{"compound": "tetragonal Mg2GeSe4", "space_group": "I-42m, #121", "method": "r²SCAN+rVV10", "mh (∥ ab) [m0]": 1.1, "hole effective mass along c [m0]": 0.40}
{"compound": "TlCaPO4", "space_group": "P21/m", "method": "r²SCAN+rVV10", "hole effective mass along the b axis [m0]": 2.3, "hole effective mass along a direction 9° from [101] [m0]": 3.2, "hole effective mass along a direction 6° from [10−1] [m0]": 12}
{"compound": "GdCrCl6", "space_group": "C2", "method": "r²SCAN+U+rVV10", "hole effective mass along a direction 12° from [101] [m0]": 1.9, "hole effective mass along a direction 10° from [10−1] [m0]": 3.8, "hole effective mass along the b axis [m0]": 35}
{"compound": "orthorhombic HfP2S6", "space_group": "Fdd2, #43", "method": "r²SCAN+rVV10", "hole effective mass along c [m0]": 1.6, "hole effective mass along [100] [m0]": 2.4, "hole effective mass along the b axis [m0]": 3.3}